DFT results

Within dielectric-dependent range-separated hybrid r²SCAN, Ta on Mo's site in free-standing monolayer MoS2 (2H) under 2% biaxial tension (remark: such values missed their lab check) is found to have an acceptor level (0/1-) above E<sub>v</sub> of 0.87 eV, an acceptor level (0/1-) below E<sub>c</sub> of 1.37 eV and an ε(0/-1) − E<sub>vac</sub> of -5.64 eV.
Within hybrid DFT (HSE06), a vanadium-on-La substitution in A-type La<sub>2</sub>O<sub>3</sub> (global-minimum configuration found for each charge state) (remark: not checked against measurements) is found to have a double donor level (2+/1+) above E<sub>v</sub> of 2.50 eV, a pressure coefficient of the (+2/+1) charge transition level with respect to the valence band edge of -39 meV/GPa and a pressure coefficient of the energy separation from the (+2/+1) level up to the CBM of 44 meV/GPa.
Within DD-r²SCAN, the H-F pair (H<sub>i</sub>–F<sub>i</sub>) in alpha-quartz SiO<sub>2</sub> [No. 154] (global-minimum configuration found for each charge state) (remark: not checked against measurements) is found to have a donor level (1+/0) above E<sub>v</sub> of 1.71 eV, a pressure coefficient of the (+1/0) charge transition level with respect to the valence band edge of 144 meV/GPa and a pressure coefficient of the energy separation from the (+1/0) level up to the CBM of -15 meV/GPa.
Within r²SCAN+rVV10, CH on S's site in free-standing monolayer 2H-WS2 (remark: a carrier spreads over the cell; such values missed their lab check) is found to have an acceptor level (0/1-) above E<sub>v</sub> of 0.51 eV, an acceptor level (0/1-) below E<sub>c</sub> of 1.46 eV and an ε(0/-1) − E<sub>vac</sub> of -5.44 eV.
A vacancy of C in 4H-SiC [P63mc] (on the quasi-cubic site of C, net spin 0 μB at charge +2 and 1 μB at charge +1) was studied in DFT (r2SCAN) (remark: this method missed its lab check), where its double donor level (2+/1+) above E<sub>v</sub> equals 1.22 eV and its double donor level (2+/1+) below E<sub>c</sub> equals 1.39 eV.
An As-on-Hf substitution in monoclinic HfO<sub>2</sub> (total magnetic moment 1 μB for q = -4 and 0 μB for q = -5) was studied in DFT (r2SCAN) (remark: it has rearranged away from the named sites; one charge is never the lowest (negative U); this method missed its lab check), where its transition level (4-/5-) above E<sub>v</sub> equals 3.83 eV and its transition level (4-/5-) below E<sub>c</sub> equals 0.76 eV.
An interstitial Ti atom in corundum-type Ga<sub>2</sub>O<sub>3</sub> was studied in G0W0 from r²SCAN + r²SCAN relaxation energies (remark: a lower state may be missing; the guest may have taken a host atom's site; less sure for a partly filled d or f shell; an unsure finite-size correction; a charge may not be stable; the host's gap may be too narrow; not converged with the cell's size; not checked against measurements), where its transition level (4+/3+) above E<sub>v</sub> equals 3.58 eV.
An interstitial Mn atom in monoclinic ZrO<sub>2</sub> was studied in hybrid DFT (HSE06) (remark: a lower state may be missing; not converged with the cell's size; less sure for a partly filled d or f shell; a charge may not be stable; an unsure finite-size correction; the carriers may be the host's own; the host's gap may be too narrow; this method missed its lab check), where its transition level (5+/4+) above E<sub>v</sub> equals 0.13 eV and its transition level (5+/4+) below E<sub>c</sub> equals 5.13 eV.
substitutional C on the Se site in a freestanding puckered SnSe monolayer was studied in r²SCAN+rVV10+SOC (remark: one charge is never the lowest in HSE06 (negative U); an unsure charge correction; such values missed their lab check), where its double acceptor level (1-/2-) above E<sub>v</sub> equals 0.85 eV, its double acceptor level (1-/2-) below E<sub>c</sub> equals 0.45 eV and its ε(-1/-2) − E<sub>vac</sub> equals -3.79 eV.
Interstitial Ti in beta-Si3N4 [P63/m] was studied in hybrid DFT (HSE06) (remark: a lower state may be missing; less sure for a partly filled d or f shell; a charge may not be stable; the carriers may be the host's own; the host's gap may be too narrow; this method missed its lab check), where its transition level (1-/4-) above E<sub>v</sub> equals 5.65 eV and its transition level (1-/4-) below E<sub>c</sub> equals 0.12 eV.
interstitial Ni in organosilicate glass (SiCOH) with a CH3/Si ratio of 2/3 (most stable site in each amorphous cell, cell-averaged) was studied in PBEsol on r²SCAN geometries (remark: not checked against measurements; the glass is a bond-switching model; an electronic state is unsure), where its acceptor level (0/1-) above E<sub>v</sub> equals 5.32 eV.
Within G0W0 from r²SCAN + r²SCAN relaxation energies, Ti on Hf's site in HfZrO4 [P-1] (an ordered alloy) (remark: less sure for a partly filled d or f shell; the host's gap may be too narrow; not converged with the cell's size; not checked against measurements) is found to have an acceptor level (0/1-) above E<sub>v</sub> of 3.94 eV.
Within r²SCAN with HSE06 band edges, a Ba-on-Al substitution in zincblende AlAs [No. 216] (remark: this method missed its lab check) is found to have an acceptor level (0/1-) above E<sub>v</sub> of 1.24 eV and an acceptor level (0/1-) below E<sub>c</sub> of 0.84 eV.
An Ir-on-In substitution in cubic In<sub>2</sub>O<sub>3</sub> (global-minimum configuration found for each charge state) was studied in hybrid DFT (HSE06) (remark: not checked against measurements), where its double donor level (2+/1+) above E<sub>v</sub> equals 1.14 eV, its pressure coefficient of the (+2/+1) charge transition level with respect to the valence band edge equals -15 meV/GPa and its pressure coefficient of the energy separation from the (+2/+1) level up to the CBM equals 52 meV/GPa.
Sn_W in free-standing monolayer 2H-WSe<sub>2</sub> was studied in r²SCAN+rVV10 (remark: such values missed their lab check), where its donor level (1+/0) above E<sub>v</sub> equals 0.13 eV, its donor level (1+/0) below E<sub>c</sub> equals 1.58 eV, its ε(+1/0) − E<sub>vac</sub> equals -5.22 eV, its acceptor level (0/1-) above E<sub>v</sub> equals 0.92 eV, its acceptor level (0/1-) below E<sub>c</sub> equals 0.78 eV and its ε(0/-1) − E<sub>vac</sub> equals -4.43 eV.
Within HSE06 + a hydrogenic model with r²SCAN's band mass, an interstitial Cu atom in zincblende InSb (remark: an unsure finite-size correction; a lower state may be missing; spin-orbit coupling matters here, and is left out; less sure for a partly filled d or f shell; this method missed its lab check) is found to have a donor level (1+/0) above E<sub>v</sub> of 0.36 eV and a donor level (1+/0) below E<sub>c</sub> of 0.00 eV.